According to r²SCAN-D4//ωB97X-D3(BJ), the gas-phase dissociative electron attachment e⁻ + PtMe2 → PtMe⁻ + CH3 (remark: not checked against measurements) has a thermodynamic threshold energy at 0 K of 1.19 eV.

According to PBE0-D3(BJ)//ωB97X-D3(BJ), the gas-phase electron-impact dissociative ionization e + CFClBrI → CFClBr⁺ + I + 2e has a thermodynamic threshold energy at 0 K of 9.90 eV.

At the ωB97M-V//ωB97X-D3(BJ) level, the gas-phase ion-pair formation e⁻ + LaH(vinyl)2 → La(vinyl)2⁺ + H⁻ + e⁻ (remark: not checked against measurements) shows a thermodynamic threshold energy at 0 K of 7.03 eV.

At the ωB97M-V//ωB97X-D3(BJ) level, the gas-phase dissociative ionization e⁻ + 4-FC6H4NH2 → C6H6N⁺ (SMILES Nc1cc[c]cc1) + F + 2 e⁻ (parent molecule: 4-fluoroaniline) shows a thermodynamic threshold energy at 0 K of 13.05 eV.

According to r²SCAN-D4//ωB97X-D3(BJ), the gas-phase dissociative ionization e⁻ + PHMe → PH + CH3⁺ + 2 e⁻ (remark: not checked against measurements) has a thermodynamic threshold energy at 0 K of 12.87 eV.

According to B2GP-PLYP-D3(BJ)//ωB97X-D3(BJ), gas-phase negative ion formation via e⁻ + MoSCl$_3$ → MoSCl$_2$⁻ + Cl (remark: not checked against measurements) has a thermodynamic threshold energy at 0 K of 1.24 eV.

At the B2GP-PLYP-D3(BJ)//ωB97X-D3(BJ) level, the gas-phase dissociative electron attachment e⁻ + MgEt(OH) → Mg(OH)⁻ + C2H5 (remark: not checked against measurements) shows a thermodynamic threshold energy at 0 K of 1.30 eV.

At the B2GP-PLYP-D3(BJ)//ωB97X-D3(BJ) level, the gas-phase dissociative electron attachment e⁻ + SnHMe3 → SnHMe2⁻ + CH3 (remark: not checked against measurements) shows a thermodynamic threshold energy at 0 K of 1.31 eV.

At the PBE0-D3(BJ)//ωB97X-D3(BJ) level, the gas-phase dissociative ionization e⁻ + RuF(CO)4 → Ru(CO)4 + F⁺ + 2 e⁻ (remark: not checked against measurements) shows a thermodynamic threshold energy at 0 K of 20.82 eV.

At the ωB97M-V//ωB97X-D3(BJ) level, the gas-phase dissociative electron attachment e⁻ + Si(CF3)F → Si(CF3)⁻ + F (remark: not checked against measurements) shows a thermodynamic threshold energy at 0 K of 4.57 eV.

At the ωB97M-V//ωB97X-D3(BJ) level, the gas-phase EI fragmentation pathway GeOBr$_2$ + e⁻ → GeBr$_2$ + O⁺ + 2e⁻ (remark: not checked against measurements) shows a thermodynamic threshold energy at 0 K of 17.03 eV.

At the PBE0-D3(BJ)//ωB97X-D3(BJ) level, the gas-phase dissociative ionization e⁻ + ZrCp2Cl → ZrCpCl + Cp⁺ + 2 e⁻ (remark: not checked against measurements) shows a thermodynamic threshold energy at 0 K of 12.65 eV.

At the B2GP-PLYP-D3(BJ)//ωB97X-D3(BJ) level, the gas-phase dissociative ionization e⁻ + AlMe3(NMe3) → AlMe2(NMe3)⁺ + CH3 + 2 e⁻ (remark: not checked against measurements) shows a thermodynamic threshold energy at 0 K of 8.21 eV.

At the B2GP-PLYP-D3(BJ)//ωB97X-D3(BJ) level, the gas-phase dissociative electron attachment e⁻ + GeEt → Ge⁻ + C2H5 (remark: not checked against measurements) shows a thermodynamic threshold energy at 0 K of 1.26 eV.

According to B2GP-PLYP-D3(BJ)//ωB97X-D3(BJ), the gas-phase dissociative ionization e⁻ + ZrCpMe → ZrCp⁺ + CH3 + 2 e⁻ (remark: not checked against measurements) has a thermodynamic threshold energy at 0 K of 8.48 eV.

At the CCSD(T)//ωB97X-D3(BJ) level, the gas-phase electron-impact dissociative ionization e + FeI$_2$ → FeI⁺ + I + 2e (remark: not checked against measurements; includes a large, rough spin-orbit shift) shows a thermodynamic threshold energy at 0 K of 11.03 eV.

At the r²SCAN-D4//ωB97X-D3(BJ) level, the gas-phase dissociative ionization e⁻ + GaMe(OAc) → GaMe⁺ + OAc + 2 e⁻ (remark: not checked against measurements) shows a thermodynamic threshold energy at 0 K of 10.74 eV.

According to r²SCAN-D4//ωB97X-D3(BJ), the gas-phase EI fragmentation pathway CF$_3$ + e⁻ → CF$_2$ + F⁺ + 2e⁻ (remark: not checked against measurements) has a thermodynamic threshold energy at 0 K of 21.50 eV.

At the r²SCAN-D4//ωB97X-D3(BJ) level, Cl⁻ production by DEA to gas-phase RuCl$_2$ with RuCl as the neutral fragment (remark: not checked against measurements) shows a thermodynamic threshold energy at 0 K of 0.65 eV.

According to r²SCAN-D4//ωB97X-D3(BJ), the gas-phase DEA process e⁻ + Sc(OH) → Sc + OH⁻ (remark: not checked against measurements) has a thermodynamic threshold energy at 0 K of 3.51 eV.

According to r²SCAN-D4//ωB97X-D3(BJ), the gas-phase dissociative ionization e⁻ + TeH(OMe) → TeH⁺ + OCH3 + 2 e⁻ (remark: not checked against measurements) has a thermodynamic threshold energy at 0 K of 10.87 eV.

At the CCSD(T)//ωB97X-D3(BJ) level, the gas-phase dissociative electron attachment e⁻ + Al(tBu) → Al⁻ + tBu (remark: not checked against measurements) shows a thermodynamic threshold energy at 0 K of 2.07 eV.

According to ωB97M-V//ωB97X-D3(BJ), the gas-phase dissociative electron attachment e⁻ + SiMe2(SH) → SiMe(SH)⁻ + CH3 (remark: not checked against measurements) has a thermodynamic threshold energy at 0 K of 1.66 eV.

At the CCSD(T)//ωB97X-D3(BJ) level, dissociative electron attachment to gas-phase Fe(CO)(NO) producing Fe(CO)⁻ and NO (remark: not checked against measurements; some of this molecule's thresholds have a large triples correction) shows a thermodynamic threshold energy at 0 K of 1.11 eV.